DFT results

Q: What does r2SCAN shifted to the HSE06 gap give for CsCaPO$_4$ in P2$_1$/m?
A: The direct absorption onset at α = 1 μm⁻¹ is 7.44 eV, the calculated absorption threshold measured from the band-gap energy is 0.78 eV, the direct absorption onset at α = 10 μm⁻¹ is 7.88 eV, the α$_{dir}$(589 nm) is 0.00 per μm and the ideal solar cell efficiency for a 0.5 μm thick absorber with direct absorption only is 0.0 %.